First-principles data

Formula  Space group  System  Theory  Computed min. direct gap [eV]
LiCsTeBr4Cl2  C2, No. 5  at 8 GPa  PBEsol  2.067